When a Ga atom (bonded to 4 O; 3.15 Å from the defect) at interstitial H (charge +1; as a hydroxyl; nearest metals Zn at 2.5 Å, Zn at 2.5 Å, In at 2.6 Å, Zn at 2.7 Å and Ga at 3.1 Å) in amorphous-phase InGaZnO<sub>4</sub> is calculated with HSE06 on r²SCAN geometries (remark: such values missed their lab check; a learned potential made the glass; includes a lasting rearrangement of the glass), the gallium-71 quadrupolar coupling C_Q is 19.0 MHz.